Calculated properties

Crystal  Symmetry  System  Method  Remark  E_f [eV]  experiment
elemental tantalum (Ta)  No. 136  neutral V_Ta center, lowest-energy Ta site  PBEsol on rescaled r2SCAN geometries  not checked against measurements  3.07  Ta (phase not stated): vacancy formation energy 2.9 eV (from non-linear high-temperature specific heat, modulation calorimetry)